Calculated properties

1. AgAuMn (110) (space group I4mm, tetragonal), slab thickness = 7.1 Å: DFT (PBEsol) density of states within about 0.2 eV of the Fermi level 0.567 states/eV per atom, spin polarisation near the Fermi level -27.72 %, largest spin moment on one atom 4.090 μB
2. HgCd<sub>6</sub>SeTe<sub>6</sub> (space group R3m, rhombohedral), Sb<sub>Te</sub> (site 4 of 6), 1 out of 18: Hartree-Fock calculated gap between filled and empty levels 0.000 eV
3. ReFeSr<sub>2</sub>O<sub>6</sub> (100) (space group I4/m, tetragonal), slab thickness = 5.5 Å: HSE06 hybrid DFT net magnetic moment 0.50 μB per atom
4. CuO (space group P4<sub>2</sub>/mmc, tetragonal), Ge<sub>O</sub>, 5% Ge-doped: HISS density of states within about 0.4 eV of the Fermi level 0.284 states/eV per atom